At the r2SCAN level, U$_{5}$AlC$_{3}$ in R$\bar{3}$m shows a formation energy of -0.23 eV per atom.